Simulation summary

Within HSE, beryllium substituting for silicon adjacent to titanium substituting for silicon (BeSi–TiSi) in 4H-CSi (4H polytype, charge -1, spin 1/2, on the hexagonal site of Si and the quasi-cubic site of Si, about C1 symmetry, nucleus: C with 4 Si at 1.89 to 1.90 Å, 2.96 Å from the atom with the most spin) is found to have a ¹³C isotropic hyperfine parameter a_iso of 11.7 MHz, a ¹³C anisotropic hyperfine parameter b (A∥ = a + 2b) of 6.42 MHz, a N↑ − N↓ in the atom's Voronoi cell of 0.056 electrons, a PAW-sphere s spin population of the atom of 0.003 electrons and a PAW-sphere p spin population of the atom of 0.034 electrons.
Within HSE, an aluminum substitutional adjacent to a magnesium substitutional (AlC–MgC) in cubic diamond (C) (charge 0, spin 1/2, about Cs symmetry, nucleus: C with 3 C at 1.48 to 1.63 Å, 1 Mg at 1.83 Å and 1 Al at 2.23 Å, 3.02 Å from the atom with the most spin, mean of 2 alike) is found to have a ¹³C isotropic hyperfine parameter a_iso of 19.2 MHz, a ¹³C anisotropic hyperfine parameter b (A∥ = a + 2b) of 8.09 MHz, a N↑ − N↓ in the atom's Voronoi cell of 0.064 electrons, a PAW-sphere s spin population of the atom of 0.004 electrons and a PAW-sphere p spin population of the atom of 0.043 electrons.